First-principles data

Q: What does r²SCAN+rVV10 give for the reaction FC6H4NH2 → C6H5FN* + H* (by N-H scission, opening one of the surface's Si-O bonds) on a-SiO2 (4.1 OH/nm²) (cell footprint 1.45 nm²) (remark: this method missed its lab check on barriers; one patch of a glass that a learned potential made; the slab has a lower form)?
A: The transition-state energy relative to the adsorbed state is 1.82 eV and the apparent barrier (transition state vs. separated reactants) is 0.68 eV.

Q: What does RPBE//r²SCAN+rVV10 give for the etch step (*Si)(*SiH)SiF2 + HF(g) + HF(g) → (*SiH)SiF3 + *SiH + HF(g) (HF breaking the Si-Si back bond, with a second HF as the proton's relay; once the site has reacted with 1 HF) on Si(110), with one H on each top Si atom (1.25 nm² cell) (remark: r2SCAN+rVV10 missed its lab check on barriers; a higher saddle may lie on the way)?
A: The ΔE‡ relative to the adsorbed reactants is 1.53 eV, the E(TS) − E(separated reactants) is 1.23 eV and the activation energy Ea of the reverse reaction from an intermediate is 3.13 eV.

Q: What does HSE06-D3(BJ)//r²SCAN+rVV10 with a ωB97M-V cluster correction give for the etch step (*Ge)(*GeH)(*Si)Si(OH) + HF(g) → (*GeH)(*Si)SiF(OH) + *GeH (HF breaking the Si-Ge back bond) on Si0.5Ge0.5(100), with OH on each dimer's Si and H on its Ge, on alternate sides of the row (at the Si that starts bonded to O at 1.66, Si at 2.36, Ge at 2.39 and Ge at 2.47 Å, whose 2.39 Å bond breaks, 1.22 nm² cell) (remark: r2SCAN+rVV10 missed its lab check on barriers; one random arrangement of the alloy)?
A: The ΔE‡ relative to the adsorbed reactants is 1.89 eV, the E(TS) − E(separated reactants) is 1.26 eV and the back-reaction barrier is 2.03 eV.

Q: What does RPBE//r²SCAN+rVV10 give for the etch step (*N)2(*NH)SiF + H2O(g) → (*N)(*NH)SiF(OH) + *NH (H2O breaking the Si-N back bond (to *N)) on a-Si3N4 (NH2 areal density = 4.3 nm⁻², NH areal density = 4.3 nm⁻²) (Si site with initial bond lengths Si-F 1.61 Å and Si-N 1.70, 1.78, 1.82 Å, breaking the 1.82 Å bond, 1.16 nm² cell) (remark: r2SCAN+rVV10 missed its lab check on barriers; its edge-sharing tetrahedra may be unusually reactive; one patch of a glass that a learned potential made; one site of one small amorphous model; the surface is metastable, as it has a lower form)?
A: The ΔE‡ relative to the adsorbed reactants is 1.60 eV, the E(TS) − E(separated reactants) is 1.26 eV and the back-reaction barrier is 2.66 eV.